Calculated properties

| formula | space group | case | method | lowest optical phonon at the zone centre (negative if imaginary) [cm⁻¹] |
|---|---|---|---|---|
| CaCuGe | P4/nmm, tetragonal | - | PET-OMat-S (machine-learned potential) | 64.16 |
| Zn3Pb3Se5Te | P3m1 | on the lattice of Zn3Hg3Se5Te | GGA-PBEsol | -39.89 |